rhombohedral TiSn3Te8 [No. 166] by vdW-DF-cx → DOS within ~0.4 eV of EF 0.734 states/eV per atom
tetragonal NbCoAl2 [No. 123], spin-paired calculation by DFT (PBEsol) → DOS within ~0.4 eV of EF 0.805 states/eV per atom, energy relative to the ferromagnetically initialized state 3.26 meV per Co atom
Ga5AlN5Sb [Cm] by DFT (PBE) (remark: doubtful) → DOS within ~0.4 eV of EF 0.112 states/eV per atom
HfTaN [Pm], Pm order with 50% unlike pairs by LAK → DOS within ~0.4 eV of EF 0.284 states/eV per atom
cubic Ta4FeS8 [No. 216] by DFT-LDA → DOS within ~0.4 eV of EF 0.642 states/eV per atom, spin polarisation near the Fermi level -53.43 %, largest local magnetic moment (spin contribution) 2.997 μB
monoclinic Sn6As3I2Cl [No. 12], at 0.5 gigapascals by DFT (PBE) → DOS within ~0.4 eV of EF 0.147 states/eV per atom
tetragonal Ti3W2Al11 [No. 99], uniaxially strained by -0.8% along [110] by DFT (PBEsol) → DOS within ~0.4 eV of EF 0.406 states/eV per atom, strain energy 0.863 meV per atom, uniaxial normal stress (compression negative) -2.257 GPa
orthorhombic ZrVP [No. 62], -1.5% equibiaxial strain in (100), other strain components zero by DFT (PBE) → DOS within ~0.4 eV of EF 0.491 states/eV per atom